DFT results

crystal; symmetry; theory; total magnetic moment per atom [μ_B/atom]; experiment
Co; Fm-3m; WC; 1.63; saturation moment per atom = 1.7 μB (fcc, bulk phase value)